Simulation summary

Task: estimate the r²SCAN result for CoSnZr (space group P6̄2m, no. 189).
Answer: density of states at the Fermi level with spin-orbit coupling 0.22 per eV per atom

Q: What does r²SCAN give for La6RhIr2Pt (space group R3)?
A: The density of states at the Fermi level with spin-orbit coupling is 0.67 per eV per atom and the SOC-corrected cohesive energy is 5.39 eV atom⁻¹.

Q: What does r²SCAN give for O₆Sb₂TiZn (space group P1, no. 1)?
A: The elastic stiffness C11 is 135 GPa, the elastic stiffness C12 is 19.4 GPa, the elastic stiffness C13 is 51.0 GPa, the elastic stiffness C22 is 155 GPa, the elastic stiffness C23 is 53.5 GPa and the elastic stiffness C33 is 85.6 GPa.

Q: What does r2SCAN+rVV10 give for Th2PI2 (space group P-3m1)?
A: The density of states at the Fermi level with spin-orbit coupling is 0.44 per eV per atom.

Task: estimate the r²SCAN result for Ga₃La₄Rh (space group Pmm2, no. 25).
Answer: heat of formation -0.7 eV atom⁻¹

Task: estimate the r²SCAN result for CFeNi₂Zn (space group P4/mmm, no. 123).
Answer: 450 nm reflectance 45 %, 550 nm reflectance 47 %, 633 nm reflectance 52 % and 650 nm reflectance 53 %

Task: estimate the r2SCAN+rVV10 shifted to the HSE06 gap result for Br₆PbSe (space group R3̄, no. 148).
Answer: computed offset of the absorption onset above the band gap 0.22 eV, direct optical absorption onset E_onset at 10 μm⁻¹ 2.36 eV, α_direct at λ = 589 nm 3.7 per μm and theoretical maximum power conversion efficiency of a 0.5 μm thick solar cell from direct absorption 20.5 %

Q: What does r2SCAN+U give for axinite-(Fe) (Al₂BCa₂FeHO₁₆Si₄)?
A: The Fe 3d electron count per atom (filled states) is 6.2, the Fe 3d-band center vs. VBM (occupied states) is -3.30 eV, the Al 3p electron count per atom (filled states) is 0.7, the Al 3p-band center vs. VBM (occupied states) is -6.06 eV, the H 1s electron count per atom (filled states) is 0.3 and the H 1s-band center vs. VBM (occupied states) is -7.79 eV.